First-principles data

| Crystal | Space group | Theory | Result |
|---|---|---|---|
| orthorhombic InO7SbY2 | Imma, orthorhombic | r2SCAN | √⟨u²⟩ per Cartesian component for Y at 0 K 0.039 Å; √⟨u²⟩ per Cartesian component for In at 0 K 0.031 Å; √⟨u²⟩ per Cartesian component for Sb at 0 K 0.027 Å; √⟨u²⟩ per Cartesian component for O at 0 K 0.056 Å |
| pyrochlore Nd2O7Tc2 | - | r2SCAN | √⟨u²⟩ per Cartesian component for Nd at 0 K 0.034 Å; √⟨u²⟩ per Cartesian component for Tc at 0 K 0.030 Å; √⟨u²⟩ per Cartesian component for O at 0 K 0.055 Å |
| BaHCl | P4/nmm | r2SCAN | √⟨u²⟩ per Cartesian component for Ba at 0 K 0.040 Å; √⟨u²⟩ per Cartesian component for H at 0 K 0.147 Å; √⟨u²⟩ per Cartesian component for Cl at 0 K 0.062 Å |
| cubic Se7TeZn8 | F-43m, cubic | r2SCAN | √⟨u²⟩ per Cartesian component for Zn at 0 K 0.049 Å; √⟨u²⟩ per Cartesian component for Te at 0 K 0.038 Å; √⟨u²⟩ per Cartesian component for Se at 0 K 0.042 Å |
| Co(VO)2(PO4)2 | P21/c | r2SCAN+U | √⟨u²⟩ per Cartesian component for Co at 0 K 0.041 Å; √⟨u²⟩ per Cartesian component for V at 0 K 0.037 Å; √⟨u²⟩ per Cartesian component for P at 0 K 0.038 Å; √⟨u²⟩ per Cartesian component for O at 0 K 0.058 Å |
| Ba2Ge | Pnma | r2SCAN | √⟨u²⟩ per Cartesian component for Ba at 0 K 0.047 Å; √⟨u²⟩ per Cartesian component for Ge at 0 K 0.052 Å |
| monoclinic Al2Ge2O7 | C2/c, monoclinic | r2SCAN | √⟨u²⟩ per Cartesian component for Al at 0 K 0.043 Å; √⟨u²⟩ per Cartesian component for Ge at 0 K 0.035 Å; √⟨u²⟩ per Cartesian component for O at 0 K 0.056 Å |
| CsBa2Br5 | P21/c | r2SCAN+rVV10 | √⟨u²⟩ per Cartesian component for Cs at 0 K 0.051 Å; √⟨u²⟩ per Cartesian component for Ba at 0 K 0.043 Å; √⟨u²⟩ per Cartesian component for Br at 0 K 0.054 Å |